{"compound": "LiCd2GaTe4", "space_group": "No. 121", "method": "r²SCAN", "theoretical smallest direct gap [eV]": 1.726}
{"compound": "AlBN2", "space_group": "No. 7", "method": "evGW@r2SCAN", "theoretical smallest direct gap [eV]": 5.173}